Simulation summary

the reaction MoI4* + H* → MoI3* + HI* on Mo/Si-terminated tetragonal MoSi2(110) was studied in harmonic transition-state theory on rev-vdW-DF2 (remark: this method missed its lab check on barriers; no saddle, and the path may rise further), where its lg(k_f/s⁻¹) at 200 °C, site-normalised, unit coverages equals -2.6, its lg(k_f/s⁻¹) at 300 °C, site-normalised, unit coverages equals 0.2, its lg(k_f/s⁻¹) at 400 °C, site-normalised, unit coverages equals 2.1 and its log10 of the reverse reaction rate per site in s⁻¹ at unit coverages and 300 °C equals 12.8.
Within harmonic transition-state theory on RPBE//rev-vdW-DF2, the reaction Ta(Cp)* → Ta(cyclo[CCHCHCHCH])* + H* on Si-terminated TaSi2(10-12) precovered with 11.8 Si per nm² (1.53 nm² cell) is found to have a log10 k_fwd (s⁻¹) at 200 °C of -8.2, a log10 k_fwd (s⁻¹) at 300 °C of -4.5, a log10 k_fwd (s⁻¹) at 400 °C of -1.8 and a log10 of the reverse reaction rate per site in s⁻¹ at unit coverages and 300 °C of -1.2.
Within harmonic transition-state theory on optB88-vdW//rev-vdW-DF2, the reaction SiH3CH3* → SiH2CH3* + H* on Ru/Si-terminated CsCl-type RuSi(110) precovered with 6.2 CO per nm² (0.97 nm² cell) (remark: the same calculation in rev-vdW-DF2 missed its lab check on clean surfaces' barriers; it may split as it lands) is found to have a log10 k_fwd (s⁻¹) at 200 °C of 6.4, a log10 k_fwd (s⁻¹) at 300 °C of 7.6 and a log10 k_fwd (s⁻¹) at 400 °C of 8.4.
Within harmonic transition-state theory on RPBE//rev-vdW-DF2, the reaction W(CH3)6* → W(CH2)(CH3)5* + H* on Si-terminated tetragonal WSi2(112) precovered with 4.8 CH3 per nm² (A = 1.24 nm²) (remark: a lower path, on which other bonds change too, may exist; may be too fast, as any rise to the separated fragments isn't counted; the reactant is unbound in this method, so this means little) is found to have a log10 k_fwd (s⁻¹) at 200 °C of -16.9, a log10 k_fwd (s⁻¹) at 300 °C of -11.7 and a log10 k_fwd (s⁻¹) at 400 °C of -8.0.
the surface reaction CH3OH_ads → CH3O_ads + H_ads on Ir(211) with 9.1 × 10¹⁴ cm⁻² of preadsorbed CO (A = 1.09 nm²) was studied in harmonic transition-state theory on optB88-vdW//rev-vdW-DF2 (remark: the same calculation in rev-vdW-DF2 missed its lab check on clean surfaces' barriers), where its log10 k_fwd (s⁻¹) at 200 °C equals 5.7, its log10 k_fwd (s⁻¹) at 300 °C equals 6.9, its log10 k_fwd (s⁻¹) at 400 °C equals 7.7 and its log10 of the reverse reaction rate per site in s⁻¹ at unit coverages and 300 °C equals 10.4.
Within harmonic transition-state theory on RPBE//rev-vdW-DF2, the reaction Ru(acac)2(CO)2* → Ru(acac)2(CO)* + CO* on Ru(10-15) precovered with 10.6 B per nm² (1.69 nm² cell, acac: acetylacetonate) (remark: the surface itself rearranges; the search may have missed a lower arrangement of the layer; DFT didn't follow the whole path; may be too fast, as any rise to the separated fragments isn't counted) is found to have a log10 k_fwd (s⁻¹) at 200 °C of 5.8, a log10 k_fwd (s⁻¹) at 300 °C of 7.2, a log10 k_fwd (s⁻¹) at 400 °C of 8.1 and a log10 of the reactive sticking probability at 300 °C of -14.1.
Within harmonic transition-state theory on rev-vdW-DF2, the reaction HCOOH* → HCO* + OH* on Rh(111) precovered with 1.9 acac per nm² (1.57 nm² cell, acac: acetylacetonate) (remark: this method missed its lab check on clean surfaces' barriers) is found to have a log10 k_fwd (s⁻¹) at 200 °C of 8.4, a log10 k_fwd (s⁻¹) at 300 °C of 9.1, a log10 k_fwd (s⁻¹) at 400 °C of 9.5 and a log10 of the reverse reaction rate per site in s⁻¹ at unit coverages and 300 °C of 8.8.
Within harmonic transition-state theory on r2SCAN+rVV10//rev-vdW-DF2, the reaction NiCp(NO)* → Ni(Cp)* + NO* on Ni-terminated δ-Ni2Si(100) (axes b < a < c) precovered with 7.6 H per nm² (1.05 nm² cell) (remark: the same calculation in rev-vdW-DF2 missed its lab check on clean surfaces' barriers; the layer rearranges into a higher form than its reference, and a lower one may exist; may be too fast, as any rise to the separated fragments isn't counted) is found to have a log10 k_fwd (s⁻¹) at 200 °C of 7.2, a log10 k_fwd (s⁻¹) at 300 °C of 8.3, a log10 k_fwd (s⁻¹) at 400 °C of 9.0 and a decadic logarithm of the reactive sticking coefficient at 300 °C in the absence of blocking by the layer of 0.0.
Within harmonic transition-state theory on rev-vdW-DF2, the reaction Mo(C2H5)Cp2Cl* → Mo(C2H4)Cp2Cl* + H* on Mo(110) (remark: this method missed its lab check on barriers; an adsorbate's ring lies on the surface, and has nearly left its metal; the barrier may be far too high, as the path may not begin at the reactant's lowest pose) is found to have a log10 k_fwd (s⁻¹) at 200 °C of 9.4, a log10 k_fwd (s⁻¹) at 300 °C of 10.0, a log10 k_fwd (s⁻¹) at 400 °C of 10.5 and a log10 of the reverse reaction rate per site in s⁻¹ at unit coverages and 300 °C of -0.9.
Si3H8(ads) → SiH3SiH2SiH2(ads) + H(ads) on Si-terminated RhSi(011) (MnP type, axes b < a < c) was studied in harmonic transition-state theory on rev-vdW-DF2 (remark: this method missed its lab check on barriers; it probably has a faster way to split), where its log10 k_fwd (s⁻¹) at 200 °C equals 12.9, its log10 k_fwd (s⁻¹) at 300 °C equals 12.9, its log10 k_fwd (s⁻¹) at 400 °C equals 12.9 and its log10 of the reverse reaction rate per site in s⁻¹ at unit coverages and 300 °C equals 3.1.
Within harmonic transition-state theory on RPBE//rev-vdW-DF2, Si(CH3)2(N(C(CH3)(NCH3))(CH3))* → Si(CH3)(N(C(CH3)(NCH3))(CH3))* + CH3* on the Co(0001) surface is found to have a log10 k_fwd (s⁻¹) at 200 °C of 3.6, a log10 k_fwd (s⁻¹) at 300 °C of 5.1, a log10 k_fwd (s⁻¹) at 400 °C of 6.2 and a log10 of the reverse reaction rate per site in s⁻¹ at unit coverages and 300 °C of 5.1.
Within harmonic transition-state theory on RPBE//rev-vdW-DF2, the splitting of CH3N(CH3)CH2CH2* into N(CH3)2* and C2H4* on the Ni2Al3(10-11) surface with aluminum as the outermost layer is found to have a log10 k_fwd (s⁻¹) at 200 °C of 3.4, a log10 k_fwd (s⁻¹) at 300 °C of 5.4, a log10 k_fwd (s⁻¹) at 400 °C of 6.8 and a log10 of the reverse reaction rate per site in s⁻¹ at unit coverages and 300 °C of -5.4.
Within harmonic transition-state theory on RPBE//rev-vdW-DF2, the reaction Ni(Me-amd)2* → Ni(Me-amd)* + Me-amd* on Ni/Si-terminated NiSi(111) precovered with 7.8 Ni per nm² (1.54 nm² cell, Me-amd: N,N'-dimethylacetamidinate) (remark: the surface itself rearranges; the saddle has no imaginary mode on a rigid slab; may be too fast, as any rise to the separated fragments isn't counted) is found to have a log10 k_fwd (s⁻¹) at 200 °C of 3.6, a log10 k_fwd (s⁻¹) at 300 °C of 5.0 and a log10 k_fwd (s⁻¹) at 400 °C of 6.0.
Within harmonic transition-state theory on optB88-vdW//rev-vdW-DF2, the reaction Ti(N(CH3)2)3(Cp)* + H* → Ti(N(CH3)2)3* + CpH* on Si-terminated C49-TiSi2(021) (axes a < c < b) (remark: the same calculation in rev-vdW-DF2 missed its lab check on barriers; the path may rise further; only an estimate, as no saddle converged) is found to have a lg(k_f/s⁻¹) at 200 °C, site-normalised, unit coverages of -3.6, a lg(k_f/s⁻¹) at 300 °C, site-normalised, unit coverages of -0.4, a lg(k_f/s⁻¹) at 400 °C, site-normalised, unit coverages of 1.8 and a log10 of the reverse reaction rate per site in s⁻¹ at unit coverages and 300 °C of -3.5.
Within harmonic transition-state theory on optB88-vdW//rev-vdW-DF2, the reaction CoCp(CO)2* → Co(cyclo[CCHCHCHCH])(CO)2* + H* on Co/Si-terminated CoSi(100) precovered with 5.1 CH3 per nm² (A = 1.56 nm²) (remark: the same calculation in rev-vdW-DF2 missed its lab check on clean surfaces' barriers; may be too fast, as any rise to the separated fragments isn't counted) is found to have a log10 k_fwd (s⁻¹) at 200 °C of 10.6, a log10 k_fwd (s⁻¹) at 300 °C of 10.9, a log10 k_fwd (s⁻¹) at 400 °C of 11.2 and a decadic logarithm of the reactive sticking coefficient at 300 °C in the absence of blocking by the layer of 0.0.
dissociation of adsorbed SiCl4 into SiCl3* and Cl* on Si-terminated NiSi2(111) bearing 5.2 CH2CHCH2 per nm² (A = 1.15 nm²) was studied in harmonic transition-state theory on rev-vdW-DF2 (remark: this method missed its lab check on clean surfaces' barriers; the surface itself rearranges; the layer has a lower arrangement that the search missed; the search may have missed a lower arrangement of the layer; the barrier may be too low, as DFT didn't follow the whole path; may be too fast, as any rise to the separated fragments isn't counted), where its log10 k_fwd (s⁻¹) at 200 °C equals -10.1, its log10 k_fwd (s⁻¹) at 300 °C equals -6.0 and its log10 k_fwd (s⁻¹) at 400 °C equals -3.2.